Simulation summary

At the PBEsol level, CuTlSe$_2$ (I$\bar{4}$2d, No. 122) shows a highest zone-centre vibration of the computed cell of 203.3 cm⁻¹.
At the r²SCAN+D3(BJ) level, Hf2Br5Cl (Amm2) shows a highest zone-centre vibration of the computed cell of 280.7 cm⁻¹.
According to PBEsol, Zr2SiGeTeSe (Pmm2) has a highest zone-centre vibration of the computed cell of 317.0 cm⁻¹ and an energy of mixing from Zr2Si2TeSe and Zr2Ge2TeSe in the P4mm structure of 4.409 meV/atom.
At the CHGNet 0.3.0 (machine-learned potential) level, Mg$_2$CdS$_3$ (Cc, No. 9) shows a highest zone-centre vibration of the computed cell of 255.7 cm⁻¹ and an energy of mixing from CdS and MgS in the F-43m structure of 6.992 meV/atom.